Calculated properties

According to DFT (r2SCAN), monoclinic YGa₂AlN₄ (C2/m) has a mean bond length between the Ga site and its 6 nearest neighbours of 2.219 Å.